| formula | space group | system | functional | remark | mean distance to the nearest neighbour [Å] | distance between the film's outermost nuclei [Å] | shortest distance between two atoms [Å] |
|---|---|---|---|---|---|---|---|
| trigonal CsRbCd2P2 | P-3m1, no. 164 | (11-20) slab, 11.0 Å thick | HSE06 | - | 2.826 | 10.01 | 2.393 |
| Ru2NiCu5 | P3m1 | (11-20) surface, 6.4 Å film | PBEsol | - | 2.434 | 4.931 | 2.377 |
| tetragonal Hf2CuIn | I4/mmm, no. 139 | (100) slab, 6.6 Å thick | r2SCAN | - | 2.808 | 4.506 | 2.673 |
| tetragonal RhPdAs | P4/nmm, no. 129 | (100) slab, 7.7 Å thick | r2SCAN | - | 2.413 | 5.921 | 2.384 |
| monoclinic Ti5CrN6 | C2/m, no. 12 | (010) slab, 4.4 Å thick | PBEsol | not the ground state | 2.033 | 2.927 | 1.991 |
| rhombohedral HfPd4Al3 | R-3m, no. 166 | (11-20) slab, 4.4 Å thick | r2SCAN | - | 2.602 | 2.210 | 2.584 |
| IrIn2O6 | P42/mnm | (001) surface, 19.7 Å film | r2SCAN | - | 1.961 | 17.68 | 1.875 |
| tetragonal Y2Pd2Al | P4/mbm, no. 127 | (100) slab, 11.1 Å thick | r2SCAN | - | 2.746 | 10.07 | 2.640 |
| hexagonal In3P2As | P63mc, no. 186 | (10-10) slab, 3.6 Å thick | r2SCAN | - | 2.510 | 2.360 | 2.489 |
| TlTaSe3 | Pnma | (001) surface, 22.1 Å film | HSE06 | - | 2.600 | 21.77 | 2.358 |
| orthorhombic stannous sulfide (SnS) | P212121, no. 19 | (010) slab, 8.9 Å thick | HSE06 | - | 2.534 | 7.208 | 2.422 |
| hexagonal TaCrAlC | P-6m2, no. 187 | (11-20) slab, 7.4 Å thick | r2SCAN | - | 2.192 | 6.023 | 1.946 |